Calculated properties

gaseous FeOBr, name: bromooxoiron by B2GP-PLYP-D3(BJ)//ωB97X-D3(BJ) (remark: the quartet is spin-contaminated, so the true gap may differ much) → quartet-state electronic energy with respect to the sextet state 0.71 eV
gaseous Mo(Me-amd), name: (N,N'-dimethylacetamidinato)molybdenum by ωB97M-V//ωB97X-D3(BJ) (remark: the quartet is spin-contaminated, so the true gap may differ much) → quartet-state electronic energy with respect to the sextet state 0.28 eV